First-principles data

Crystal  Space group  Case  Method  Result
Sr4RhAu  P4/mmm, #123  -  DFT (PBEsol)  N(E) within ~0.4 eV of E_F 0.423 states/eV per atom
ScZnRhO4  Imma, #74  Rh-site Pb (PbRh), substitution level 1/4  TM  calculated widest DOS gap near the Fermi level E_F 0.220 eV; calculated E_gap (HOMO-LUMO) 0.000 eV
Ti5Pt4NiGe5  Cm, #8  neutral vacancy on the Ge sublattice (VGe) (site 2 of 5), 45-atom host supercell, chemical potentials taken from the elemental phases  r2SCAN meta-GGA  defect formation enthalpy ΔH_f 4.16 eV
Ba2TiRuO6  P4/mmm, #123  -  PBEsol+DMFT  largest long-lived d-shell local moment in the paramagnetic state 0.989 μ_B; max. d-shell μ_inst 1.778 μ_B